{"compound": "Mn₃Pd₁₂Sn", "space_group": "P4/mmm", "method": "r²SCAN", "N_3d(EF) of Mn in states/(eV·Mn atom)": 0.23, "N_4d(EF) of Pd in states/(eV·Pd atom)": 0.75, "N_5s(EF) of Sn in states/(eV·Sn atom)": 0.16, "N_5p(EF) of Sn in states/(eV·Sn atom)": 0.28}
{"compound": "Ca₂Cu₄InGa₃", "space_group": "P4̄m2", "method": "r²SCAN", "abs(CQ) for In [MHz]": 132, "highest zero-field quadrupole resonance frequency of the In nuclei [MHz]": 21.9}
{"compound": "Rb₄CeNp₃S₈", "space_group": "R3̄m", "method": "r2SCAN+rVV10", "in-plane (ab) electron effective mass [m_0]": 0.50, "electron effective mass along c [m_0]": 0.77}
{"compound": "BaLa₂Ag₂Sn₂", "space_group": "R3̄m", "method": "r²SCAN", "bare plasma frequency ωpl [eV]": 0.57, "rms band velocity at the Fermi level [×10⁵ m/s]": 2.38, "bulk resistivity × electron mean free path [×10⁻¹⁶ Ω m²]": 390, "minimum plasma frequency [eV]": 0.55, "Drude plasma energy (maximum over directions) [eV]": 0.61, "resistivity–mean free path product along the best axis [×10⁻¹⁶ Ω m²]": 313}